Simulation summary

1. tetragonal Ga3Pd4Ba2Ge (space group P-4m2): r²SCAN DOS at the Fermi level 0.53 per eV per atom
2. hexagonal Al3Y5La (space group P-62m): r²SCAN DOS at the Fermi level 0.81 per eV per atom
3. monoclinic Sn7Pd5 (space group C2): r²SCAN DOS at the Fermi level 0.33 per eV per atom
4. rhombohedral In4Ag2RhBa (space group R-3m): r²SCAN DOS at the Fermi level 0.35 per eV per atom
5. tetragonal In5SrBa4 (space group P4/mmm): r²SCAN DOS at the Fermi level 0.11 per eV per atom
6. orthorhombic GaAg2Mg2 (space group Cmc21): r²SCAN DOS at the Fermi level 0.24 per eV per atom
7. monoclinic SnGa2Pt8 (space group C2/m): r²SCAN DOS at the Fermi level 0.47 per eV per atom
8. monoclinic MnCuSrS3 (space group P21/m): r²SCAN DOS at the Fermi level 0.33 per eV per atom
9. monoclinic Ag4Sb3Te8 (space group C2/m): r2SCAN+rVV10 DOS at the Fermi level 0.40 per eV per atom
10. AgPuTiS4 (space group Imma): r²SCAN DOS at the Fermi level 0.42 per eV per atom
11. tetragonal ZnFeTa4 (space group P4/mcc): r²SCAN DOS at the Fermi level 0.77 per eV per atom
12. hexagonal Sn3Au6Ca2 (space group P-62m): r²SCAN DOS at the Fermi level 0.36 per eV per atom
13. monoclinic AlRu2Y2 (space group C2/c): r²SCAN DOS at the Fermi level 0.66 per eV per atom
14. GeVSe3 (space group P21/m): r2SCAN+rVV10 DOS at the Fermi level 0.084 per eV per atom
15. orthorhombic CoMoB (space group Pnma): r²SCAN DOS at the Fermi level 0.26 per eV per atom
16. monoclinic Zn2Cu2Pd5 (space group Cm): r²SCAN DOS at the Fermi level 0.30 per eV per atom